r²SCAN+D4 run on TaSeS (P3m1) finished: N(EF) = 0.54 per eV per atom